Computed values

Ga8As5N3 (space group I4/mmm) by PET-OMat-S (machine-learned potential) (remark: doubtful: the cell and its end members may not have kept one structure) => energy of mixing from GaN and GaAs in the Fm-3m structure 372.2 meV/atom
Ga8AsN7 (space group Fm-3m) by SCAN+rVV10 (remark: doubtful: it includes the strain energy of another functional's geometry) => energy of mixing from GaN and GaAs in the Fm-3m structure 300.8 meV/atom